Computed values

Crystal, Symmetry, Functional, Result
rhombohedral In2ScRbBr6, "R-3, #148", HSE, calculated electronic band gap 3.63 eV
monoclinic NiMg2Ge2, "C2/m, #12", r²SCAN, electron occupation of the 3d subshell per nickel atom 9.0; occupied Ni 3d band center relative to the Fermi level -2.27 eV; electron occupation of the 4s subshell per germanium atom 1.6; occupied Ge 4s band center relative to the Fermi level -9.03 eV; electron occupation of the 4p subshell per germanium atom 3.6; occupied Ge 4p band center relative to the Fermi level -3.45 eV